Simulation summary

Task: estimate the LAK on r²SCAN geometries result for an O atom (bonded to 1 In, 1 Ga and 1 Zn; 2.48 Å from the defect) at interstitial H (charge -1; as H on metal; nearest metals Zn at 1.6 Å, Zn at 1.7 Å, Zn at 3.0 Å, Ga at 3.1 Å and Zn at 3.2 Å) in amorphous InGaZnO4 (remark: such values missed their lab check; a learned potential made the glass; usually not the lowest form at this charge).
Answer: ¹⁷O C_Q 3.75 MHz